Simulation summary

- Na2MgSe2 (space group Ibam, no. 72), under uniaxial strain of +2.4% in the [001] direction: DFT (PBEsol) (remark: without LO-TO splitting) highest phonon wavenumber at q = 0 (without LO–TO splitting) 345 cm-1